First-principles data

When interstitial O near the interface of amorphous Al2O3 on β-Ga2O3(-201) (0.7 Å into the β-Ga2O3 from interface 1, bonded to 3 Ga at charge +1, bonded to 3 Ga at charge -2) is calculated with HSE (remark: one site in one model; the defect moves or rebonds away from this site), the total spin magnetisation in charge state 0 is 0.00 μ_B, the nearest-neighbour distance of the O atom (O–Ga), q = 0 is 1.847 Å and the IAO partial charge on O (charge state 0) is -0.76 e.
We ran HSE on a Si dangling bond (backed by three Si) with Al in place of the Si near the interface of SiO2 on Si0.75Ge0.25(001) strained to Si (0.8 Å from interface 2 on the Si0.75Ge0.25 side) (remark: one site in one model) and found that its total spin magnetisation in charge state 0 is 0.00 μ_B, its nearest-neighbour distance of the Al atom (Al–Si), q = 0 is 2.396 Å and its IAO partial charge on Al (charge state 0) is 0.28 e.
When interstitial O in the near-interface region of the Al2O3/Ga-terminated GaAs(001) system (0.5 Å into the GaAs from interface 2, the lower cation-terminated (001) face of GaAs against Al2O3, bonded to 1 As + 1 Ga at charge 0, bonded to 1 Al + 2 Ga at charge -2) is calculated with HSE (remark: one site in one model; its depth differs with its charge), the total spin magnetisation in charge state -1 is 1 μ_B, the nearest-neighbour distance of the O atom (O–Al), q = -1 is 1.821 Å, the IAO partial charge on O (charge state -1) is -0.82 e and the largest atomic Hirshfeld spin population, on As, charge state -1 is 0.62 μ_B.
When Ga_As near the pseudomorphic In0.5Ga0.5As/InP(001) heterointerface (In0.5Ga0.5As side of interface 1, d = 3.8 Å, NN = 2 Ga + 2 In) is calculated with HSE (remark: one site in one model), the total spin magnetisation in charge state +1 is 1 μ_B, the nearest-neighbour distance of the Ga atom (Ga–Ga), q = +1 is 2.430 Å, the IAO partial charge on Ga (charge state +1) is -0.07 e and the largest atomic Hirshfeld spin population, on Ga, charge state +1 is 0.22 μ_B.
We ran HSE on an O vacancy with added H and F near the interface of monoclinic HfO2(001) on amorphous SiO2 (0.2 Å into the monoclinic HfO2 from interface 1) (remark: one site in one model) and found that its total spin magnetisation in charge state +2 is 0.00 μ_B.
When O_i near the interfaces of the HfO2/SiO2/Si(110) stack (0.4 Å into the Si from interface 1, the upper (110) face of Si against SiO2, bonded to 2 Si at charge 0, bonded to 2 Si at charge -2) is calculated with HSE (remark: one site in one model; its depth differs with its charge), the total spin magnetisation in charge state -2 is 0.00 μ_B, the nearest-neighbour distance of the O atom (O–Si), q = -2 is 1.640 Å and the IAO partial charge on O (charge state -2) is -0.94 e.
When V_O + F near the interface of a-Al2O3 on a-SiO2 (2.6 Å into the a-Al2O3 from interface 1) is calculated with HSE (remark: one site in one model), the total spin magnetisation in charge state +1 is 0.00 μ_B, the nearest-neighbour distance of the F atom (F–Al), q = +1 is 1.662 Å and the IAO partial charge on F (charge state +1) is -0.54 e.
When C interstitial near the amorphous Al2O3/amorphous InGaZn4O7 interface (1.3 Å into the amorphous Al2O3 from interface 2, bonded to 2 O + 1 Zn at charge +2, bonded to 1 Al + 1 In + 2 O at charge 0) is calculated with HSE (remark: one site in one model), the total spin magnetisation in charge state 0 is 0.00 μ_B, the nearest-neighbour distance of the C atom (C–O), q = 0 is 1.444 Å and the IAO partial charge on C (charge state 0) is -0.19 e.
We ran HSE on a missing O atom near the Si(001) interface with nitrided SiO2 (5.4 Å deep in the a-SiO2 layer measured from interface 1, bonded to 2 Si) (remark: one site in one model) and found that its total spin magnetisation in charge state 0 is 0.00 μ_B and its nearest Si–Si spacing across the vacancy for q = 0 is 2.39 Å.
When an N-vacancy–2H complex near the interface of a Si3N4 overlayer on the polar Al0.25Ga0.75N faces (1.4 Å deep in Al0.25Ga0.75N, measured from interface 1, its cation face (0001) adjoining Si3N4) is calculated with HSE (remark: one site in one model; the passivant doesn't stay bonded at the defect; its depth differs with its charge), the total spin magnetisation in charge state +2 is 1 μ_B and the largest atomic Hirshfeld spin population, on Ga, charge state +2 is 0.26 μ_B.
We ran HSE on a regular Ge-Ge bond with an added F atom near the nitrided GeO2/Ge(001) interface (depth in Ge = 1.1 Å, relative to interface 2) (remark: one site in one model) and found that its total spin magnetisation in charge state +1 is 0.00 μ_B, its nearest-neighbour distance of the F atom (F–Ge), q = +1 is 1.942 Å and its IAO partial charge on F (charge state +1) is -0.53 e.
When a Si vacancy near the interface of nitrided SiO2 on the polar faces of 4H-SiC (3.2 Å into the 4H-SiC from interface 1, the Si face, (0001), of 4H-SiC against nitrided SiO2, at a site bonded to 4 C) is calculated with HSE (remark: one site in one model), the total spin magnetisation in charge state -2 is 2 μ_B, the nearest C–C spacing across the vacancy for q = -2 is 3.31 Å and the largest atomic Hirshfeld spin population, on C, charge state -2 is 0.45 μ_B.
We ran HSE on a near-interface V_In at the cation-terminated In0.5Ga0.5As(001)/Al2O3 interface (3.3 Å into the In0.5Ga0.5As from interface 2, the lower cation-terminated (001) face of In0.5Ga0.5As against Al2O3, at a site bonded to 4 As) (remark: one site in one model; the defect moves or rebonds away from this site) and found that its total spin magnetisation in charge state 0 is 1 μ_B, its nearest As–As spacing across the vacancy for q = 0 is 3.83 Å and its largest atomic Hirshfeld spin population, on As, charge state 0 is 0.63 μ_B.
When near-interface H interstitial in Si2N2O/Si(001) (site in a-Si2N2O at 4.5 Å from interface no. 2, coordinated by 1 N in the +1 state and by 1 N in the -1 state) is calculated with HSE (remark: one site in one model), the total spin magnetisation in charge state 0 is 1 μ_B, the IAO partial charge on H (charge state 0) is -0.03 e and the largest atomic Hirshfeld spin population, on H, charge state 0 is 0.42 μ_B.
We ran HSE on a Ga vacancy near the GaN(0001)/Al2SiO5 interface (4.1-Å depth in GaN relative to interface 2, (000-1) (N-polar) GaN face adjoining Al2SiO5, bonded to 4 N atoms) (remark: one site in one model) and found that its total spin magnetisation in charge state +4 is 1 μ_B, its nearest N–N spacing across the vacancy for q = +4 is 1.26 Å and its largest atomic Hirshfeld spin population, on N, charge state +4 is 0.75 μ_B.
When a Ge dangling bond (backed by two Ge and one Si) with B in place of the Ge near the interface of SiO2 on relaxed Si0.25Ge0.75(001) (0.5 Å from interface 2 on the Si0.25Ge0.75 side) is calculated with HSE (remark: one site in one model), the total spin magnetisation in charge state +2 is 0.00 μ_B, the nearest-neighbour distance of the B atom (B–Ge), q = +2 is 1.999 Å and the IAO partial charge on B (charge state +2) is -0.06 e.
We ran HSE on substitutional Sn on an Ga site with added H near the amorphous Al2O3/amorphous InGaZnO4 interface (2.5 Å into the a-InGaZnO4 from interface 2) (remark: one site in one model) and found that its total spin magnetisation in charge state +1 is 1 μ_B and its largest atomic Hirshfeld spin population, on Sn, charge state +1 is 0.41 μ_B.
We ran HSE on a Ge dangling bond (backed by two Ge and one O) with Sb in place of the Ge near the interface of HfO2 on Ge(001) (0.3 Å into the Ge from interface 2, the lower (001) face of Ge against HfO2) (remark: one site in one model) and found that its total spin magnetisation in charge state -1 is 1 μ_B, its nearest-neighbour distance of the Sb atom (Sb–Ge), q = -1 is 2.627 Å, its IAO partial charge on Sb (charge state -1) is 0.36 e and its largest atomic Hirshfeld spin population, on Sb, charge state -1 is 0.67 μ_B.
When one Ar atom on free-standing graphene with a divacancy (at the transition state for passing through) is calculated with rev-vdW-DF2 on r2SCAN+rVV10 geometries (remark: bonds of the sheet break open; the top is a crossing of two spin states, not a saddle; the spin crossing may be too high), the total magnetic moment is 2 μ_B.
When Zn on Si's site near the interface of amorphous SiO2 on amorphous InGaZnO4 (2.3 Å into the amorphous SiO2 from interface 1, at a site bonded to 4 O) is calculated with HSE (remark: one site in one model), the total spin magnetisation in charge state -1 is 1 μ_B, the nearest-neighbour distance of the Zn atom (Zn–O), q = -1 is 1.821 Å, the IAO partial charge on Zn (charge state -1) is 1.53 e and the largest atomic Hirshfeld spin population, on O, charge state -1 is 0.89 μ_B.
We ran HSE on interstitial oxygen near the 4H-SiC(0001)/Al2O3 interface (0.4 Å into the amorphous Al2O3 from interface 2, the C face, (000-1), of 4H-SiC against Al2O3, bonded to 3 Si at charge +2, bonded to 2 Al + 1 C at charge -2) (remark: one site in one model; the defect moves or rebonds away from this site; its depth differs with its charge) and found that its total spin magnetisation in charge state +2 is 0.00 μ_B, its nearest-neighbour distance of the O atom (O–Si), q = +2 is 1.763 Å and its IAO partial charge on O (charge state +2) is -0.79 e.
When near-interface H interstitial in Si3N4/Si(111) (2.4 Å into the Si from interface 1, bonded to 1 Si at charge +1, bonded to 1 Si at charge -1) is calculated with HSE (remark: one site in one model), the total spin magnetisation in charge state 0 is 1 μ_B, the nearest-neighbour distance of the H atom (H–Si), q = 0 is 1.576 Å, the IAO partial charge on H (charge state 0) is -0.10 e and the largest atomic Hirshfeld spin population, on Si, charge state 0 is 0.33 μ_B.
When a Si vacancy near the Si4O5N2/Si(001) interface (Δz = 1.0 Å into Si from interface 1, bonded to 1 O, 3 Si) is calculated with HSE (remark: one site in one model), the total spin magnetisation in charge state -1 is 1 μ_B, the shortest O-Si distance across the vacancy in charge state -1 is 1.72 Å and the largest atomic Hirshfeld spin population, on Si, charge state -1 is 0.48 μ_B.
When one Ne atom on unsupported defective graphene (single C vacancy) (in the physisorbed state) is calculated with HSE06-D3(BJ) on r2SCAN+rVV10 geometries, the total magnetic moment is 2 μ_B.